Calculated properties

According to r2SCAN meta-GGA, trigonal Y$_{2}$MgCu$_{3}$ (space group P$\bar{3}$m1) has a states at the Fermi level per eV per atom of its element (Y 4d) of 1.08 and a states at the Fermi level per eV per atom of its element (Cu 3d) of 0.10.
At the r2SCAN meta-GGA level, CuAgGa2 (space group R3m) shows a states at the Fermi level per eV per atom of its element (Cu 3d) of 0.11, a states at the Fermi level per eV per atom of its element (Ag 4d) of 0.063, a states at the Fermi level per eV per atom of its element (Ga 4s) of 0.12 and a states at the Fermi level per eV per atom of its element (Ga 4p) of 0.31.